Computed values

compound, space group, theory, volume [Å³/atom]
rhombohedral Bi1 Fe2 La1 O6, R32, PET-OMat-S (machine-learned potential), 12.4